Computed values

## Mn3Ta2Hf [P4/mmm]
GGA-PBEsol results
polycrystalline shear wave velocity: 2.667 km/s
elastic Debye temperature θ_D: 366.3 K

## VPt7 [I4/mmm]
GGA-PBEsol results
polycrystalline shear wave velocity: 2.202 km/s
elastic Debye temperature θ_D: 300.5 K

## La2PTe [Pmmn]
HSE03 results
polycrystalline shear wave velocity: 2.503 km/s
elastic Debye temperature θ_D: 264.8 K

## Ag2Ni4MgLi11 [Cm]
MACE-MPA-0 (machine-learned potential) results
polycrystalline shear wave velocity: 1.871 km/s
elastic Debye temperature θ_D: 258.2 K

## Ga3AlCu8Nb4 [I4/mmm]
PET-OMAD-S (machine-learned potential) results
polycrystalline shear wave velocity: 2.313 km/s
elastic Debye temperature θ_D: 324.0 K

## Sc2Se3 [P21/m]
GGA-PBEsol results
polycrystalline shear wave velocity: 2.340 km/s
elastic Debye temperature θ_D: 269.4 K

## Cs5AuAsP [R3m]
r²SCAN results
polycrystalline shear wave velocity: 1.110 km/s
elastic Debye temperature θ_D: 109.1 K

## Al2InGaP3Sb [Amm2]
GFN1-xTB (tight binding) results
polycrystalline shear wave velocity: 2.580 km/s
elastic Debye temperature θ_D: 301.2 K

## AlGa4InSc2As8 [Pm]
PET-OMat-S (machine-learned potential) results
polycrystalline shear wave velocity: 2.141 km/s
elastic Debye temperature θ_D: 241.9 K

## Ga4Al2PBi4Sb [P1]
PET-OMat-S (machine-learned potential) results
polycrystalline shear wave velocity: 1.979 km/s
elastic Debye temperature θ_D: 209.3 K

## InAl2As3 [Cmc2_1]
PET-OMat-S (machine-learned potential) results
polycrystalline shear wave velocity: 2.784 km/s
elastic Debye temperature θ_D: 314.0 K

## Zr3Sc5Fe2Co6 [C2]
MACE-MPA-0 (machine-learned potential) results
polycrystalline shear wave velocity: 2.900 km/s
elastic Debye temperature θ_D: 386.5 K

## TaRhCu2Ni2 [Imm2]
MACE-MPA-0 (machine-learned potential) results
polycrystalline shear wave velocity: 2.799 km/s
elastic Debye temperature θ_D: 400.6 K

## RbCdSbBr5Cl [P1]
GGA-PBEsol results
polycrystalline shear wave velocity: 1.077 km/s
elastic Debye temperature θ_D: 108.6 K

## IrFe7 [I4/mmm]
GGA-PBEsol results
polycrystalline shear wave velocity: 3.022 km/s
elastic Debye temperature θ_D: 444.8 K

## Fe7Si [I4/mmm]
GGA-PBEsol results
polycrystalline shear wave velocity: 3.622 km/s
elastic Debye temperature θ_D: 545.1 K